Relaxed structures from a DFT study of interstitial Be at the 90° Shockley partial in Si (Fd-3m)

They can include metastable forms and reference structures, such as a clean host or a free molecule. Learned potentials proposed many of the starting structures, and made any amorphous part.

The defect in the dipole's cell (BeSi576, charge +2), relaxed in r2SCAN:
577
Lattice="18.8602 -18.9094 0.0129 21.0645 18.9094 -0.0214 0 0 15.3992" pbc="T T T"
Si 19.643 -16.148 0.018
Si 21.831 -15.347 0.019
Si 15.073 -12.989 0.015
Si 21.738 -12.99 0.014
Si 17.296 -12.199 0.016
Si 23.923 -12.163 0.013
Si 10.55 -9.857 0.017
Si 17.262 -9.834 0.013
Si 23.895 -9.822 0.009
Si 19.488 -9.052 0.012
Si 19.516 -6.691 0.012
Si 26.117 -6.704 0.002
Si 8.26 -5.882 0.01
Si 15.071 -5.894 0.006
Si 21.744 -5.902 0.01
Si 28.333 -5.945 0.028
Si 28.362 -3.598 0.022
Si 34.814 -3.633 0.007
Si 15.168 -3.529 0.005
Si 21.845 -3.544 0.011
Si 3.681 -2.757 0.019
Si 17.442 -2.755 0.006
Si 24.079 -2.752 0.006
Si 17.738 -0.406 0.014
Si 1.083 0.399 0.029
Si 19.976 0.4 -0.003
Si 20.257 2.749 0.007
Si 34.022 2.717 0.014
Si 7.339 2.788 0.001
Si 13.744 2.892 0.017
Si 22.506 3.547 0.008
Si 15.954 3.602 0.008
Si 36.235 3.556 0.002
Si 29.361 5.844 0.022
Si 16.017 5.936 0.01
Si 22.616 5.904 0.005
Si 18.226 6.708 0.004
Si 24.859 6.681 0.009
Si 31.611 6.651 0.001
Si 24.892 9.048 0.004
Si 11.641 9.052 -0.005
Si 18.251 9.055 0.006
Si 13.852 9.796 0.031
Si 20.458 9.847 -0.001
Si 27.127 9.83 0.015
Si 20.426 12.203 -0.003
Si 27.104 12.205 0.001
Si 16.026 12.936 -0.015
Si 22.633 12.995 -0.005
Si 22.538 15.353 -0.008
Si 18.112 16.136 -0.017
Si 30.581 -2.872 0.132
Si 3.349 -0.399 0.08
Si 7.629 0.426 0.072
Si 29.316 3.444 0.061
Si 13.844 12.127 0.086
Si 13.35 0.611 0.264
Si 31.167 -0.591 0.679
Si 11.136 0.614 1.255
Si 33.362 -0.603 1.684
Si 11.72 -3.423 1.806
Si 10.578 2.865 1.76
Si 16.328 -16.141 1.942
Si 18.529 -15.341 1.943
Si 18.424 -12.985 1.939
Si 25.023 -12.961 1.923
Si 13.9 -12.25 1.938
Si 20.632 -12.197 1.937
Si 13.894 -9.857 1.93
Si 20.596 -9.841 1.933
Si 27.184 -9.823 1.908
Si 16.134 -9.06 1.94
Si 29.403 -9.103 1.928
Si 9.431 -9.038 1.944
Si 22.804 -9.044 1.935
Si 29.394 -6.783 1.937
Si 16.166 -6.684 1.942
Si 22.829 -6.694 1.933
Si 9.436 -6.633 1.93
Si 18.413 -5.907 1.938
Si 25.045 -5.914 1.929
Si 11.688 -5.822 1.87
Si 25.137 -3.563 1.926
Si 4.834 -3.535 1.948
Si 18.516 -3.543 1.942
Si 33.765 -2.889 1.944
Si 20.767 -2.751 1.934
Si 14.058 -2.701 1.909
Si 21.041 -0.399 1.917
Si 27.595 -0.435 1.893
Si 23.31 0.394 1.872
Si 37.71 0.408 1.914
Si 23.616 2.742 1.921
Si 4.075 2.76 1.934
Si 16.967 2.755 1.938
Si 32.739 3.391 1.932
Si 19.192 3.546 1.935
Si 25.907 3.497 1.922
Si 6.227 3.606 1.905
Si 12.712 3.726 1.922
Si 32.724 5.808 1.92
Si 19.297 5.901 1.93
Si 25.986 5.873 1.923
Si 12.735 6.032 1.932
Si 14.951 6.728 1.937
Si 21.521 6.698 1.93
Si 8.341 6.763 1.862
Si 28.267 9.033 1.938
Si 21.557 9.057 1.928
Si 17.153 9.846 1.928
Si 23.781 9.847 1.927
Si 17.121 12.19 1.93
Si 23.757 12.211 1.924
Si 19.313 12.987 1.922
Si 25.98 13.008 1.927
Si 19.212 15.337 1.914
Si 21.397 16.144 1.913
Si 21.081 18.502 1.923
Si 31.582 -6.007 2.017
Si 27.356 -2.791 1.963
Si 7.057 -2.706 1.956
Si 14.53 -0.373 2.011
Si 4.479 0.414 2
Si 16.748 0.401 1.963
Si 30.395 2.639 2.026
Si 28.247 6.633 1.963
Si 14.959 9.054 1.953
Si 31.596 -3.675 2.084
Si 6.792 -0.34 2.107
Si 29.785 0.335 2.331
Si 11.234 -0.343 3.463
Si 34.265 0.352 3.697
Si 9.468 3.681 3.695
Si 26.087 -9.074 3.84
Si 12.777 -9.029 3.847
Si 12.793 -6.629 3.825
Si 24.076 -2.76 3.849
Si 10.659 -2.649 3.754
Si 24.291 -0.406 3.828
Si 36.573 -0.416 3.785
Si 1.103 0.407 3.844
Si 26.507 0.371 3.788
Si 33.991 2.715 3.831
Si 13.685 2.781 3.829
Si 22.522 3.542 3.848
Si 36.216 3.54 3.836
Si 22.628 5.905 3.849
Si 9.449 6.005 3.764
Si 24.874 6.685 3.847
Si 24.91 9.061 3.847
Si 20.415 12.193 3.848
Si 27.147 12.252 3.847
Si 22.621 12.986 3.845
Si 22.519 15.341 3.839
Si 18.115 16.148 3.838
Si 19.648 -16.144 3.868
Si 21.834 -15.342 3.87
Si 15.067 -13.004 3.858
Si 21.734 -12.992 3.862
Si 17.291 -12.21 3.861
Si 23.926 -12.196 3.858
Si 10.548 -9.867 3.862
Si 23.887 -9.854 3.856
Si 17.263 -9.846 3.859
Si 19.488 -9.059 3.858
Si 19.52 -6.7 3.857
Si 26.088 -6.747 3.852
Si 28.302 -6.046 3.857
Si 15.055 -5.869 3.864
Si 21.744 -5.905 3.857
Si 8.322 -5.802 3.864
Si 28.329 -3.741 3.866
Si 21.849 -3.551 3.852
Si 34.829 -3.615 3.893
Si 15.128 -3.492 3.871
Si 8.31 -3.388 3.854
Si 3.655 -2.766 3.863
Si 17.422 -2.743 3.869
Si 3.334 -0.406 3.869
Si 17.724 -0.394 3.924
Si 13.431 0.424 3.902
Si 19.995 0.398 3.877
Si 20.271 2.749 3.857
Si 26.983 2.698 3.878
Si 7.294 2.892 3.856
Si 15.902 3.551 3.859
Si 29.359 5.818 3.911
Si 15.994 5.902 3.862
Si 31.608 6.637 3.854
Si 18.207 6.688 3.853
Si 11.641 6.769 3.852
Si 18.239 9.038 3.85
Si 11.637 9.089 3.86
Si 13.852 9.817 3.873
Si 20.446 9.838 3.852
Si 27.15 9.86 3.856
Si 13.84 12.143 3.907
Si 16.02 12.953 3.862
Si 30.457 -2.867 4.017
Si 29.322 3.415 3.976
Si 7.702 0.602 4.123
Si 29.905 -0.62 4.537
Si 9.906 0.606 5.123
Si 27.693 -0.617 5.53
Si 10.444 2.85 5.628
Si 11.71 -3.434 5.739
Si 33.415 -0.43 5.718
Si 37.703 0.401 5.704
Si 8.355 6.744 5.714
Si 21.106 18.51 5.741
Si 16.304 -16.15 5.786
Si 18.512 -15.353 5.792
Si 18.414 -12.995 5.789
Si 25.021 -12.946 5.796
Si 13.943 -12.201 5.783
Si 20.624 -12.207 5.788
Si 20.586 -9.852 5.786
Si 13.916 -9.826 5.77
Si 27.191 -9.833 5.76
Si 22.794 -9.061 5.78
Si 29.397 -9.071 5.794
Si 9.43 -9.046 5.789
Si 16.152 -9.045 5.781
Si 16.181 -6.678 5.778
Si 22.814 -6.715 5.783
Si 29.395 -6.749 5.802
Si 9.434 -6.645 5.785
Si 31.597 -6.005 5.84
Si 18.426 -5.904 5.782
Si 25.024 -5.946 5.776
Si 11.681 -5.831 5.763
Si 4.816 -3.551 5.78
Si 25.088 -3.612 5.779
Si 18.535 -3.546 5.781
Si 27.296 -2.898 5.77
Si 20.787 -2.751 5.781
Si 33.706 -2.791 5.784
Si 7.026 -2.709 5.771
Si 14.018 -2.696 5.818
Si 21.067 -0.402 5.795
Si 4.315 0.408 5.821
Si 16.59 0.406 5.847
Si 23.307 0.404 5.778
Si 16.955 2.747 5.785
Si 4.078 2.772 5.782
Si 23.6 2.753 5.782
Si 19.188 3.54 5.778
Si 25.873 3.528 5.782
Si 32.859 3.517 5.786
Si 6.236 3.628 5.8
Si 12.657 3.581 5.754
Si 12.702 5.927 5.762
Si 19.295 5.9 5.777
Si 25.973 5.894 5.781
Si 32.786 5.889 5.774
Si 14.913 6.696 5.783
Si 21.522 6.689 5.774
Si 28.23 6.658 5.808
Si 14.936 9.037 5.796
Si 21.556 9.049 5.774
Si 28.261 9.047 5.786
Si 17.144 9.814 5.776
Si 23.78 9.835 5.772
Si 17.125 12.154 5.772
Si 23.751 12.2 5.768
Si 19.307 12.987 5.77
Si 25.971 12.994 5.769
Si 19.222 15.344 5.765
Si 21.408 16.148 5.765
Si 31.585 -3.683 5.886
Si 6.525 -0.374 5.883
Si 14.266 -0.335 5.947
Si 30.638 2.684 5.886
Si 31.233 0.379 6.168
Si 9.812 -0.374 7.309
Si 26.786 0.335 7.548
Si 10.408 -2.682 7.596
Si 24.459 -0.412 7.647
Si 34.529 0.383 7.594
Si 9.464 3.673 7.587
Si 9.44 5.996 7.641
Si 19.642 -16.148 7.717
Si 21.83 -15.347 7.719
Si 15.075 -12.989 7.713
Si 21.738 -12.991 7.713
Si 17.296 -12.197 7.716
Si 23.923 -12.163 7.712
Si 10.55 -9.86 7.716
Si 17.263 -9.833 7.712
Si 23.896 -9.822 7.708
Si 19.489 -9.05 7.711
Si 12.786 -9.049 7.697
Si 26.104 -9.043 7.685
Si 12.815 -6.664 7.674
Si 19.519 -6.69 7.712
Si 26.123 -6.704 7.7
Si 8.259 -5.882 7.709
Si 15.071 -5.895 7.705
Si 21.747 -5.901 7.709
Si 28.334 -5.938 7.719
Si 28.382 -3.594 7.73
Si 34.821 -3.638 7.673
Si 8.184 -3.509 7.697
Si 15.169 -3.529 7.704
Si 21.856 -3.543 7.712
Si 3.679 -2.757 7.72
Si 17.443 -2.756 7.705
Si 24.093 -2.753 7.704
Si 17.74 -0.407 7.714
Si 36.732 -0.409 7.66
Si 1.081 0.399 7.73
Si 19.979 0.399 7.697
Si 20.259 2.749 7.706
Si 27.025 2.695 7.669
Si 34.022 2.715 7.709
Si 7.339 2.789 7.701
Si 13.744 2.892 7.715
Si 29.332 3.428 7.745
Si 22.508 3.546 7.705
Si 15.953 3.603 7.705
Si 36.231 3.557 7.702
Si 29.366 5.829 7.723
Si 16.016 5.938 7.705
Si 22.617 5.903 7.704
Si 31.61 6.648 7.697
Si 11.645 6.736 7.682
Si 18.225 6.711 7.703
Si 24.86 6.68 7.706
Si 24.893 9.047 7.702
Si 11.642 9.058 7.689
Si 18.249 9.058 7.704
Si 13.846 9.821 7.723
Si 20.456 9.849 7.698
Si 27.128 9.829 7.711
Si 20.423 12.204 7.695
Si 27.103 12.205 7.699
Si 16.022 12.938 7.686
Si 22.631 12.996 7.695
Si 22.535 15.354 7.694
Si 18.112 16.137 7.686
Si 30.592 -2.857 7.847
Si 3.347 -0.398 7.781
Si 7.629 0.427 7.771
Si 13.83 12.156 7.751
Si 13.349 0.611 7.962
Si 31.143 -0.619 8.345
Si 11.135 0.614 8.953
Si 33.342 -0.604 9.339
Si 11.72 -3.423 9.505
Si 10.577 2.864 9.459
Si 16.328 -16.141 9.639
Si 18.53 -15.341 9.643
Si 18.425 -12.985 9.637
Si 25.023 -12.961 9.622
Si 13.901 -12.249 9.636
Si 20.632 -12.196 9.636
Si 13.894 -9.857 9.629
Si 20.597 -9.841 9.633
Si 27.184 -9.823 9.606
Si 16.134 -9.059 9.639
Si 29.402 -9.102 9.625
Si 9.431 -9.036 9.641
Si 22.806 -9.043 9.634
Si 29.396 -6.782 9.627
Si 16.167 -6.684 9.641
Si 22.832 -6.693 9.633
Si 9.436 -6.633 9.629
Si 18.414 -5.906 9.637
Si 25.048 -5.912 9.625
Si 11.688 -5.821 9.568
Si 25.142 -3.561 9.634
Si 4.834 -3.535 9.648
Si 18.517 -3.543 9.64
Si 33.76 -2.887 9.608
Si 14.058 -2.7 9.608
Si 20.768 -2.75 9.63
Si 21.047 -0.399 9.616
Si 27.619 -0.431 9.601
Si 23.32 0.393 9.566
Si 37.709 0.408 9.612
Si 23.617 2.742 9.619
Si 4.076 2.76 9.633
Si 16.966 2.755 9.635
Si 32.74 3.394 9.625
Si 19.192 3.547 9.633
Si 25.908 3.496 9.612
Si 6.227 3.606 9.604
Si 12.711 3.725 9.62
Si 32.724 5.81 9.618
Si 19.297 5.902 9.628
Si 25.986 5.873 9.621
Si 12.734 6.032 9.629
Si 14.95 6.728 9.631
Si 21.52 6.698 9.627
Si 8.341 6.763 9.562
Si 28.267 9.037 9.635
Si 14.959 9.054 9.635
Si 21.556 9.057 9.625
Si 17.153 9.846 9.631
Si 23.78 9.847 9.625
Si 17.12 12.192 9.625
Si 23.756 12.211 9.622
Si 19.312 12.988 9.622
Si 25.98 13.008 9.625
Si 19.209 15.337 9.614
Si 21.395 16.144 9.618
Si 21.081 18.502 9.628
Si 31.587 -6.021 9.714
Si 27.363 -2.786 9.658
Si 7.057 -2.706 9.655
Si 14.53 -0.373 9.709
Si 4.479 0.414 9.7
Si 16.748 0.401 9.661
Si 30.397 2.645 9.731
Si 28.246 6.638 9.652
Si 31.598 -3.694 9.769
Si 6.792 -0.34 9.806
Si 29.827 0.331 10.012
Si 11.234 -0.342 11.162
Si 34.252 0.343 11.345
Si 9.468 3.678 11.394
Si 26.091 -9.07 11.538
Si 12.778 -9.026 11.545
Si 12.793 -6.627 11.524
Si 28.31 -6.038 11.549
Si 24.069 -2.757 11.546
Si 10.659 -2.649 11.453
Si 24.292 -0.404 11.529
Si 36.569 -0.415 11.485
Si 1.105 0.407 11.545
Si 26.512 0.379 11.482
Si 33.993 2.714 11.522
Si 13.685 2.78 11.527
Si 22.52 3.543 11.544
Si 36.219 3.538 11.534
Si 22.627 5.906 11.547
Si 9.448 6.002 11.463
Si 31.61 6.644 11.55
Si 24.873 6.687 11.543
Si 18.24 9.037 11.549
Si 24.91 9.062 11.545
Si 20.417 12.192 11.546
Si 27.147 12.254 11.546
Si 22.622 12.985 11.545
Si 22.52 15.341 11.539
Si 18.11 16.149 11.543
Si 19.65 -16.143 11.567
Si 21.836 -15.34 11.569
Si 15.067 -13.005 11.556
Si 21.735 -12.99 11.562
Si 17.292 -12.211 11.56
Si 23.928 -12.193 11.557
Si 10.549 -9.862 11.562
Si 17.262 -9.846 11.558
Si 23.89 -9.849 11.555
Si 19.488 -9.06 11.558
Si 19.519 -6.7 11.557
Si 26.09 -6.739 11.55
Si 15.055 -5.868 11.563
Si 21.743 -5.905 11.556
Si 8.323 -5.802 11.563
Si 28.314 -3.723 11.585
Si 34.814 -3.607 11.557
Si 15.127 -3.491 11.569
Si 21.843 -3.55 11.552
Si 8.311 -3.387 11.553
Si 3.656 -2.767 11.563
Si 17.421 -2.742 11.566
Si 3.336 -0.407 11.569
Si 17.723 -0.393 11.621
Si 13.431 0.424 11.601
Si 19.994 0.398 11.572
Si 20.27 2.749 11.555
Si 26.971 2.708 11.578
Si 7.294 2.89 11.556
Si 29.299 3.447 11.645
Si 15.902 3.551 11.557
Si 29.355 5.845 11.609
Si 15.994 5.902 11.557
Si 18.208 6.686 11.552
Si 11.641 6.762 11.55
Si 11.635 9.081 11.554
Si 13.859 9.784 11.57
Si 20.447 9.837 11.551
Si 27.149 9.862 11.553
Si 13.86 12.104 11.575
Si 16.023 12.954 11.566
Si 30.478 -2.897 11.722
Si 7.703 0.601 11.823
Si 29.86 -0.583 12.273
Si 9.907 0.605 12.823
Si 27.655 -0.608 13.258
Si 10.444 2.849 13.327
Si 11.71 -3.433 13.438
Si 33.432 -0.383 13.408
Si 37.702 0.403 13.4
Si 8.353 6.736 13.413
Si 21.106 18.51 13.441
Si 16.305 -16.149 13.484
Si 18.514 -15.352 13.491
Si 18.414 -12.994 13.489
Si 25.019 -12.95 13.496
Si 13.947 -12.198 13.482
Si 20.624 -12.207 13.488
Si 20.586 -9.852 13.486
Si 13.916 -9.823 13.47
Si 27.183 -9.843 13.459
Si 22.794 -9.062 13.48
Si 29.391 -9.097 13.493
Si 9.43 -9.043 13.489
Si 16.153 -9.044 13.481
Si 29.358 -6.777 13.502
Si 16.18 -6.678 13.478
Si 22.81 -6.716 13.482
Si 9.434 -6.642 13.485
Si 31.598 -6.179 13.539
Si 18.425 -5.904 13.481
Si 25.022 -5.948 13.476
Si 11.682 -5.83 13.463
Si 4.819 -3.552 13.479
Si 25.066 -3.613 13.479
Si 18.53 -3.546 13.479
Si 27.271 -2.892 13.477
Si 33.696 -2.83 13.489
Si 7.028 -2.709 13.47
Si 14.018 -2.695 13.518
Si 20.78 -2.75 13.48
Si 21.06 -0.401 13.491
Si 4.318 0.407 13.521
Si 16.589 0.407 13.546
Si 23.297 0.407 13.473
Si 16.954 2.748 13.484
Si 4.078 2.771 13.482
Si 23.593 2.756 13.481
Si 19.188 3.539 13.477
Si 25.864 3.536 13.483
Si 32.877 3.529 13.481
Si 6.235 3.626 13.5
Si 12.658 3.579 13.454
Si 12.703 5.924 13.462
Si 19.295 5.898 13.477
Si 25.969 5.901 13.48
Si 32.788 5.902 13.473
Si 14.916 6.686 13.484
Si 21.522 6.689 13.474
Si 28.224 6.67 13.509
Si 14.942 9.025 13.498
Si 21.556 9.049 13.473
Si 28.258 9.055 13.486
Si 17.146 9.811 13.476
Si 23.781 9.835 13.472
Si 17.128 12.154 13.472
Si 23.752 12.199 13.467
Si 19.312 12.984 13.47
Si 25.973 12.994 13.469
Si 19.221 15.34 13.463
Si 21.407 16.148 13.465
Si 31.593 -3.872 13.591
Be 31.485 -1.697 13.566
Si 6.526 -0.375 13.583
Si 14.266 -0.334 13.647
Si 30.616 2.791 13.564
Si 31.232 0.505 13.938
Si 9.814 -0.374 15.009
Si 10.409 -2.681 15.296
Si 24.434 -0.41 15.346
Si 26.751 0.346 15.265
Si 34.527 0.376 15.326
Si 9.464 3.671 15.287
Si 9.439 5.993 15.342
Si 12.786 -9.048 15.397
Si 26.104 -9.045 15.386
Si 12.815 -6.663 15.374
Si 8.185 -3.509 15.398
Si 36.737 -0.411 15.356
Si 27.011 2.703 15.37
Si 11.645 6.73 15.383
